Calculated properties

Q: What does DFT-LDA give for BaSrIr2Ge6 (Amm2, orthorhombic)?
A: The formation energy from the elements is -0.6 eV/atom.